Calculated properties

## Ruddlesden-Popper Sr2SnO4 (I4/mmm)
DFT (r2SCAN) results
high-frequency relative permittivity: 3.63
ionic permittivity: 19.0
refraction index: 1.91
Δn: 0.022
normal-incidence reflectivity from ε_∞: 0.097
electronic polarizability volume: 11.6 Å³ per formula unit